Formula; Symmetry; Case; Functional; Result
Ir₂NbO₈V; Pmmm; -; BLYP; formation energy -1.7 eV/atom
C₂H₆Zn; P2₁/c; at p = 2 GPa; evGW@r²SCAN; computed band gap 7.0 eV